First-principles data

cubic Ge2SiN4 [Fd-3m, no. 227] by r2SCAN -> net spin moment 0.00 μB/atom
tetragonal EuZn7Ni8(CN)32 [P-42m, no. 111] by r2SCAN -> density ρ 2.17 g/cm^3, signed distance to the hull of all other phases (positive above) 257 meV per atom, cohesion energy 5.44 eV/atom